Computed values

Compound & System & Theory & Remark & Result \\
\hline
Mg in place of Al paired with a vacancy of N at the 180° domain wall on (10-10) in wurtzite AlN & the zigzag inversion boundary IDB*, charge +2, defect at (0.333, 0.667, 0) and (-0.333, 0.333, 0) of the non-polar parent's cell, one defect per 93 Å² of wall, wall moving held flat & r2SCAN+rVV10 & not checked against measurements; uncorrected for its images' field, which can attract the wall & overall activation energy for the domain wall to cross the defect, easier direction 3.703 eV; largest overall uphill energy for the domain wall to get past the defect, harder of the two directions 3.986 eV \\
pair of scandium atoms replacing aluminum at the 180-degree domain wall on (21$\bar{3}$0) in wurtzite AlN & IDB* model, kink interval 2½ cells, step mechanism: kink motion, charge: 0, sites: (0.333, 0.667, 0) and (-0.667, 0.667, 0) in nonpolar parent cell coordinates, wall area per defect: 82 Å² & LDA on r2SCAN+rVV10 geometries & not checked against measurements & overall activation energy for the domain wall to cross the defect, easier direction 1.095 eV; largest overall uphill energy for the domain wall to get past the defect, harder of the two directions 1.146 eV; E$_{b}$ of the pristine domain wall (same wall area) 0.976 eV \\
polar orthorhombic Pca2₁ HfO$_{2}$ with Al on an Hf site paired with a vacant O site at the 180° domain wall on (010) & Pbca-type DW (tetragonal-mode reversal, no polar-layer shift), charge state +1, complex at (0, 0, 0) and (-0.25, -0.25, 0.25) of the nonpolar parent, 3-coordinate O site, 53 Å² of DW per complex, DW migration with O crossing the cation plane & r2SCAN on r2SCAN+rVV10 geometries & not checked against measurements; the wall slides freely from some places; a lower path may be missing; uncorrected for its images' field, which can attract the wall & overall activation energy for the domain wall to cross the defect, easier direction 1.073 eV; largest overall uphill energy for the domain wall to get past the defect, harder of the two directions 1.074 eV \\
O vacancy at the 180° domain wall on (100) in polar orthorhombic (Pca2₁) HfO$_{2}$ & with the tetragonal pattern reversed and the polar layers in register, charge +1, defect at (0.25, 0.75, 0.25) of the non-polar parent's cell, 3-fold O site, one defect per 51 Å² of wall, wall moving with oxygen crossing the cation plane & HSE06 on r2SCAN+rVV10 geometries & not checked against measurements; the wall slides freely from some places; uncorrected for its images' field, which can attract the wall & overall activation energy for the domain wall to cross the defect, easier direction 0.733 eV; largest overall uphill energy for the domain wall to get past the defect, harder of the two directions 0.744 eV \\
B_Al–Sc_Al complex at a (21$\bar{3}$0)-oriented 180° domain wall in wurtzite-phase AlN & IDB* model, kink interval 2½ cells, step mechanism: kink motion, charge: 0, sites: (0.333, 0.667, 0) and (-0.667, -0.333, 0) in nonpolar parent cell coordinates, wall area per defect: 82 Å² & PBEsol on r2SCAN+rVV10 geometries & not checked against measurements & overall activation energy for the domain wall to cross the defect, easier direction 1.180 eV; largest overall uphill energy for the domain wall to get past the defect, harder of the two directions 1.180 eV; E$_{b}$ of the pristine domain wall (same wall area) 0.940 eV \\
complex of one Hf-site La dopant and one O vacancy at the (011)-oriented head-to-tail 90° domain wall of polar orthorhombic HfO$_{2}$ (Pca21) & a twin that exchanges b and c, by the operation (a,c,b), charge +1, defect at (0.5, 0, 0.5) and (0.25, -0.25, 0.75) of the non-polar parent's cell, 3-fold O site, one defect per 74 Å² of wall, wall moving with oxygen staying in its cation tetrahedron & r2SCAN on r2SCAN+rVV10 geometries & not checked against measurements; the periodic cell distorts the wall's potential step; the wall slides freely from some places; only estimated from the clean wall's barrier; uncorrected for its images' field, which can attract the wall & overall activation energy for the domain wall to cross the defect, easier direction 0.919 eV; largest overall uphill energy for the domain wall to get past the defect, harder of the two directions 1.197 eV \\
H in place of O at the 180° domain wall on (100) in polar orthorhombic (Pca21) HfO2 & with the tetragonal pattern reversed and the polar layers in register, charge +1, defect at (0.25, 0.75, 0.25) of the non-polar parent's cell, 3-fold O site, one defect per 51 Å² of wall, wall moving with oxygen crossing the cation plane & HSE06 on r2SCAN+rVV10 geometries & not checked against measurements; the wall slides freely from some places; uncorrected for its images' field, which can attract the wall & overall activation energy for the domain wall to cross the defect, easier direction 0.567 eV; largest overall uphill energy for the domain wall to get past the defect, harder of the two directions 0.572 eV \\
N in place of O at the 180° domain wall on (010) in polar orthorhombic (Pca21) HfO2 & with the tetragonal pattern kept and the polar layers in register, charge -1, defect at (0.25, 0.75, 0.25) of the non-polar parent's cell, 3-fold O site, one defect per 53 Å² of wall, wall moving with oxygen staying in its cation tetrahedron & r2SCAN on r2SCAN+rVV10 geometries & not checked against measurements; uncorrected for its images' field, which can attract the wall & overall activation energy for the domain wall to cross the defect, easier direction 0.392 eV; largest overall uphill energy for the domain wall to get past the defect, harder of the two directions 0.394 eV \\
polar orthorhombic Pca2₁ Hf$_{0.5}$Zr$_{0.5}$O$_{2}$ with Al on an Hf site paired with a vacant O site at the 180° domain wall on (010) & tetragonal pattern preserved, polar layers aligned, layered cation ordering along c, charge state +1, defect at (0, 0, 0) and (-0.25, -0.25, 0.25) in the nonpolar parent cell, 3-fold coordinated O site, one defect per 53 Å² of wall area, wall motion with O remaining inside its cation tetrahedron & r2SCAN on r2SCAN+rVV10 geometries & not checked against measurements; the wall slides freely from some places; only estimated from the clean wall's barrier; uncorrected for its images' field, which can attract the wall & overall activation energy for the domain wall to cross the defect, easier direction 1.241 eV; largest overall uphill energy for the domain wall to get past the defect, harder of the two directions 1.373 eV \\
polar orthorhombic Pca2₁ HfO$_{2}$ with Y on an Hf site paired with a vacant O site at the 180° domain wall on (100) & tetragonal mode preserved across the wall, polar layers in registry, charge state +1, defect pair at (0, 0, 0) and (0.25, -0.25, 0.25) in the nonpolar parent cell, 3-fold coordinated O site, one pair per 51 Å² of wall, wall motion with O remaining inside its cation tetrahedron & r2SCAN on r2SCAN+rVV10 geometries & not checked against measurements; the defect changes its form as the wall passes; a layer can be half reversed, so the wall's places are only nominal; the wall slides freely from some places; the fixed cell favours places midway through a step; depends on the cell's width; uncorrected for its images' field, which can attract the wall & overall activation energy for the domain wall to cross the defect, easier direction 0.819 eV; largest overall uphill energy for the domain wall to get past the defect, harder of the two directions 0.928 eV \\
substitutional aluminum at the Zr site in the 180° polarization domain wall lying on (100) in Pca2_1 ZrO$_{2}$ & with the tetragonal pattern reversed and the polar layers in register, charge -1, defect at (0, 0, 0) of the non-polar parent's cell, one defect per 51 Å² of wall, wall moving with oxygen crossing the cation plane & r2SCAN on r2SCAN+rVV10 geometries & not checked against measurements; the wall slides freely from some places; uncorrected for its images' field, which can attract the wall & overall activation energy for the domain wall to cross the defect, easier direction 0.300 eV; largest overall uphill energy for the domain wall to get past the defect, harder of the two directions 0.462 eV \\
a vacancy of O at the 180° domain wall on (010) in polar orthorhombic (Pca21) Hf0.5Zr0.5O2 & with the tetragonal pattern kept and the polar layers in register, cations ordered in planes that alternate along c, charge +1, defect at (0.25, 0.75, 0.25) of the non-polar parent's cell, 3-fold O site, one defect per 53 Å² of wall, wall moving with oxygen staying in its cation tetrahedron & LDA on r2SCAN+rVV10 geometries & not checked against measurements; the wall slides freely from some places; uncorrected for its images' field, which can attract the wall & overall activation energy for the domain wall to cross the defect, easier direction 0.286 eV; largest overall uphill energy for the domain wall to get past the defect, harder of the two directions 0.322 eV \\
La in place of Hf at the 180° domain wall on (110) in polar orthorhombic (Pca21) Hf0.5Zr0.5O2 & with the tetragonal pattern reversed and the polar layers in register, cations ordered in planes that alternate along c, charge -1, defect at (0, 0, 0) of the non-polar parent's cell, one defect per 74 Å² of wall, wall moving with oxygen crossing the cation plane & HSE06 on r2SCAN+rVV10 geometries & not checked against measurements; the wall slides freely from some places; depends on the cell's width; uncorrected for its images' field, which can attract the wall & overall activation energy for the domain wall to cross the defect, easier direction 0.441 eV; largest overall uphill energy for the domain wall to get past the defect, harder of the two directions 0.518 eV \\
V_Al–O_N complex at the 180° (10$\bar{1}$0) domain wall in wurtzite AlN & IDB* (zigzag) domain wall, total defect charge q = -2, defect at x, y, z = (0.333, 0.667, 0) and (-0.333, 0.333, 0) in the non-polar parent phase cell, one per 93 Å² of wall area, no bowing or kinks during wall motion & HSE06 on r2SCAN+rVV10 geometries & not checked against measurements; uncorrected for its images' field, which can attract the wall & overall activation energy for the domain wall to cross the defect, easier direction 3.721 eV; largest overall uphill energy for the domain wall to get past the defect, harder of the two directions 3.932 eV \\
substitutional nitrogen at the O site in the 180° polarization domain wall lying on (010) in Pca2_1 Hf$_{0.5}$Zr$_{0.5}$O$_{2}$ & with the tetragonal pattern kept and the polar layers in register, cations ordered in planes that alternate along c, at +1% biaxial strain across the polar axis, charge -1, defect at (0.25, 0.75, 0.25) of the non-polar parent's cell, 3-fold O site, one defect per 53 Å² of wall, wall moving with oxygen staying in its cation tetrahedron & HSE06 on r2SCAN+rVV10 geometries & not checked against measurements; the wall slides freely from some places; uncorrected for its images' field, which can attract the wall & overall activation energy for the domain wall to cross the defect, easier direction 0.378 eV; largest overall uphill energy for the domain wall to get past the defect, harder of the two directions 0.391 eV \\
Sc_Al–O_N complex at the 180° domain wall lying in the (10$\bar{1}$0) plane of wurtzite AlN & IDB* (zigzag) domain wall, total defect charge q = +1, defect at x, y, z = (0.333, 0.667, 0) and (-0.333, 0.333, 0) in the non-polar parent phase cell, one per 185 Å² of wall area, no bowing or kinks during wall motion & LDA on r2SCAN+rVV10 geometries & not checked against measurements; the path didn't fully converge; uncorrected for its images' field, which can attract the wall & overall activation energy for the domain wall to cross the defect, easier direction 6.027 eV; largest overall uphill energy for the domain wall to get past the defect, harder of the two directions 6.034 eV \\
Y_Al–O_N complex at the 180° domain wall lying in the (10$\bar{1}$0) plane of wurtzite AlN & IDB* (zigzag) domain wall, total defect charge q = +1, defect at x, y, z = (0.333, 0.667, 0) and (-0.333, 0.333, 0) in the non-polar parent phase cell, one per 93 Å² of wall area, no bowing or kinks during wall motion & HSE06 on r2SCAN+rVV10 geometries & not checked against measurements; uncorrected for its images' field, which can attract the wall & overall activation energy for the domain wall to cross the defect, easier direction 3.279 eV; largest overall uphill energy for the domain wall to get past the defect, harder of the two directions 3.351 eV \\
pair of scandium atoms replacing gallium at the 180-degree domain wall on (21$\bar{3}$0) in wurtzite GaN & IDB* model, kink interval 2½ cells, step mechanism: kink motion, charge: 0, sites: (0.333, 0.667, 0) and (-0.333, 0.333, -0.5) in nonpolar parent cell coordinates, wall area per defect: 87 Å² & PBEsol on r2SCAN+rVV10 geometries & not checked against measurements & overall activation energy for the domain wall to cross the defect, easier direction 1.351 eV; largest overall uphill energy for the domain wall to get past the defect, harder of the two directions 1.353 eV; E$_{b}$ of the pristine domain wall (same wall area) 1.095 eV \\
substitutional silicon at the Hf site in the 180° polarization domain wall lying on (110) in Pca2_1 HfO$_{2}$ & with the tetragonal pattern reversed and the polar layers in register, charge 0, defect at (0, 0, 0) of the non-polar parent's cell, one defect per 73 Å² of wall, wall moving with oxygen crossing the cation plane & LDA on r2SCAN+rVV10 geometries & not checked against measurements; depends on the cell's width & overall activation energy for the domain wall to cross the defect, easier direction 0.734 eV; largest overall uphill energy for the domain wall to get past the defect, harder of the two directions 0.879 eV; E$_{b}$ of the pristine domain wall (same wall area) 0.271 eV \\
substitutional lanthanum at the Zr site in the 180° polarization domain wall lying on (100) in Pca2_1 ZrO$_{2}$ & defect at (0, 0, 0) of the nonpolar prototype cell, charge state -1, one per 51 Å² of a wall that preserves the tetragonal pattern and polar-layer registry and moves with each O staying in its cation tetrahedron & r2SCAN+rVV10 & not checked against measurements; the wall slides freely from some places; the fixed cell favours places midway through a step; depends on the cell's width; uncorrected for its images' field, which can attract the wall & overall activation energy for the domain wall to cross the defect, easier direction 0.325 eV; largest overall uphill energy for the domain wall to get past the defect, harder of the two directions 0.333 eV \\
Y in place of Hf paired with a vacancy of O at the 180° domain wall on (100) in polar orthorhombic (Pca21) Hf0.5Zr0.5O2 & with the tetragonal pattern kept and the polar layers in register, cations ordered in planes that alternate along c, charge +1, defect at (0, 0, 0) and (0.25, -0.25, 0.25) of the non-polar parent's cell, 3-fold O site, one defect per 51 Å² of wall, wall moving with oxygen staying in its cation tetrahedron & PBEsol on r2SCAN+rVV10 geometries & not checked against measurements; the defect changes its form as the wall passes; a layer can be half reversed, so the wall's places are only nominal; the wall slides freely from some places; the fixed cell favours places midway through a step; depends on the cell's width; uncorrected for its images' field, which can attract the wall & overall activation energy for the domain wall to cross the defect, easier direction 0.838 eV; largest overall uphill energy for the domain wall to get past the defect, harder of the two directions 0.969 eV \\
Ce in place of Hf at the head-to-tail 90° domain wall on (011) in polar orthorhombic (Pca21) HfO2 & a twin that exchanges b and c, by the operation (a,c,b), charge 0, defect at (0, 0, 0) of the non-polar parent's cell, one defect per 74 Å² of wall, wall moving with oxygen staying in its cation tetrahedron & r2SCAN on r2SCAN+rVV10 geometries & not checked against measurements; the wall slides freely from some places & overall activation energy for the domain wall to cross the defect, easier direction 0.145 eV; largest overall uphill energy for the domain wall to get past the defect, harder of the two directions 0.221 eV \\